Calculated properties

According to HISS, IrCo₂NiGa₄ (112̄0) [R3̄m, rhombohedral] (t_film = 4.1 Å) has a density of states within about 0.2 eV of the Fermi energy of 0.280 states/eV per atom and a largest atomic spin magnetic moment of 1.904 Bohr magnetons.

According to PBEsol, the (010) surface of V4NiGa [Cmmm] (6.2 Å film) has a density of states within about 0.2 eV of the Fermi energy of 1.501 states/eV per atom.

According to HSE12s, MnAuZn₂ (100) [I4̄m2, tetragonal] (t_film = 8.0 Å) has a density of states within about 0.2 eV of the Fermi energy of 0.324 states/eV per atom, a DOS spin polarization near E_F of -19.12 % and a largest atomic spin magnetic moment of 4.673 Bohr magnetons.

At the AM05 level, β-ZrSi (100) (t_film = 7.5 Å) shows a density of states within about 0.2 eV of the Fermi energy of 0.727 states/eV per atom.

At the MS-PBEl level, Ag₄Zn₂Ga₅ (110) [C2/m, monoclinic] (t_film = 8.7 Å) shows a density of states within about 0.2 eV of the Fermi energy of 0.284 states/eV per atom.

According to BEEF-vdW, a (110) thin film of W₃GeSi₅ (ca. 9 Å thick, outermost germanium exchanged for platinum) has a density of states within about 0.2 eV of the Fermi energy of 0.483 states/eV per atom.

At the TM level, Y₄Ge₂N (001) [I4/mmm, tetragonal] (t_film = 22.6 Å) shows a density of states within about 0.2 eV of the Fermi energy of 0.730 states/eV per atom.

According to LDA+SOC, the (11-20) surface of HfAuAl [P-6m2] (4.4 Å film) has a density of states within about 0.2 eV of the Fermi energy of 0.968 states/eV per atom.

According to r2SCAN, Y₂FeCo₃ (101̄0) [P6₃/mmc, hexagonal] (t_film = 4.4 Å) has a density of states within about 0.2 eV of the Fermi energy of 0.865 states/eV per atom, a DOS spin polarization near E_F of -53.79 % and a largest atomic spin magnetic moment of 2.811 Bohr magnetons.

According to HSE06, ScPd₅Zn₄ (110) [P4/mmm, tetragonal] (t_film = 4.5 Å) has a density of states within about 0.2 eV of the Fermi energy of 0.391 states/eV per atom.

At the AM05 level, WRu₃ (100) [I4/mmm, tetragonal] (t_film = 3.8 Å) shows a density of states within about 0.2 eV of the Fermi energy of 1.643 states/eV per atom.

At the rVV10 level, a 2D form of HfV₂SnS₈ [Pm, monoclinic] (2-layer slab) shows a density of states within about 0.2 eV of the Fermi energy of 0.433 states/eV per atom, a DOS spin polarization near E_F of 83.35 % and a largest atomic spin magnetic moment of 1.023 Bohr magnetons.